| Formula | Case | Method | Remark | Fermi contact term for ⁶⁹Ga [MHz] | ⁶⁹Ga anisotropic hyperfine parameter b (A∥ = a + 2b) [MHz] |
|---|---|---|---|---|---|
| hexagonal GaN | (Sn$_{Ga}$–V$_{Ga}$) defect complex, charge +1, spin 3/2, about Cs symmetry, nucleus: Ga with 4 N at 1.93 to 1.95 Å, 1.93 Å from the atom with the most spin, mean of 2 alike, the lower in isotropic coupling's size of 2 such | DD-PBE0 on HSE06 geometries | the ground state is unsure; the isotropic part lacks core polarization | -33.5 | 0.28 |